SiO2(101) surface in the α-cristobalite phase with a silanol number of 4.9 OH/nm² (single silanols), etch step (*CH2)(*O)2SiF + HF(g) + H2O(g) → (*CH2)(*O)SiF2 + *OH + H2O(g) (HF breaking the Si-O back bond, with H2O as the proton's relay; CH2 in place of one of the site's O neighbours), 1.63 nm² supercell by HSE06-D3(BJ)//r²SCAN+rVV10 with a ωB97M-V cluster correction (remark: not checked against measurements) → coadsorption energy E_coads of both reactant molecules (negative = bound) -1.22 eV, ΔE_rxn with reactants and products at infinite separation 0.22 eV, adsorbed product complex energy with respect to the isolated reactants -0.27 eV
amorphous InGaZnO4 of low density (4.75 g/cm³), Ga atom (bonded to 4 O at 1.82 to 1.89 Å) (the higher in coupling of 2 such), defect-free, quenched sample 5 by HSE06 on r²SCAN geometries (remark: such values missed their lab check; a learned potential made the glass) → nuclear quadrupole coupling constant C_Q of ⁷¹Ga 23.8 MHz
SiH3F* dissociation to SiH3* + F* over the Ru/Si-terminated CsCl-type RuSi(110) slab by RPBE//rev-vdW-DF2 (remark: not checked against measurements) → reaction energy relative to isolated adsorbed species, without coadsorbate interactions 0.56 eV
adsorbed Cl2 on bare Ru(0001), coverage 0.99 per nm², reacted: split into 2 × Cl (on Ru), 1 Cl-Cl bond opened by r²SCAN+rVV10 → E_ads,nl (nonlocal dispersion part of the adsorption energy) -0.38 eV
hydroxylated monoclinic HfO2(001) with 7.6 bridging OH/nm², reaction O-H* + O-Hf(C5H5)(NMe2)2* → (O)2Hf(C5H5)(NMe2)* + HNMe2 (later ligand exchange; following O-H* + HfCp(NMe2)3 → O-Hf(C5H5)(NMe2)2* + HNMe2; the grafted Hf is bonded to two O and one OH of the surface), surface cell area 1.06 nm² by r²SCAN+rVV10 → ΔZPE of reaction (to separated products) -0.05 eV
pristine Si(001)(2×1), band of the Si-H stretch of SiH2 bonded to two Si (2 modes per cell) at the reacting site after the step Si2H6(g) → Si2H5* + H* (at the two atoms of one dimer (bare Si and bare Si)), 2.4 nm² supercell by r²SCAN+rVV10 (remark: not checked against measurements; this method's intensities are noisy on Si and Ge, and weak ones by twofold or more; the product may have lower forms) → absolute IR intensity A per cell (E-field perpendicular to the surface) 9.2 km/mol
clean Mo(110) surface, N atom (bonded to N, and to 3 Mo of the surface) of intact adsorbed N2O, surface coverage 0.89 nm⁻² by r²SCAN ΔSCF on r²SCAN+rVV10 geometries (remark: not checked against measurements; at best metastable, as a reacted form is lower) → N 1s XPS BE shift (ref. N bonded to N in N2O gas, adsorbate-free surface WF added) -6.05 eV, initial-state term of ΔEB(N 1s) relative to N bonded to N in gaseous N2O (adsorbate-free work function φ added to the surface EB) -0.54 eV, final-state term of the N 1s CLS (ref. N bound to N in gas-phase N2O, adsorbate-free surface WF added) -5.51 eV
corundum (Al2O3), La_Al defect, charge +2, spin 1, about C1 symmetry, nucleus: Al with 6 O at 1.84 to 1.98 Å, 1.88 Å from the atom with the most spin by PBEsol on HSE06 geometries (remark: the sign means little, as η is near 1) → ²⁷Al CQ 1.57 MHz
SiH2Cl2* → SiH2Cl* + Cl* on Ir(111) by rev-vdW-DF2 (remark: this method missed its lab check; it probably has a faster way to split; only an estimate, as no saddle converged; a reactant or product has no intact minimum) → transition-state energy relative to the gas-phase reactant -0.33 eV
SiHF* → SiH* + F* on Co/Si-terminated CoSi(100) by r²SCAN+rVV10//rev-vdW-DF2 (remark: the same calculation in rev-vdW-DF2 missed its lab check; the slab's lower magnetic state isn't used) → reaction barrier measured from the adsorbed reactant 0.75 eV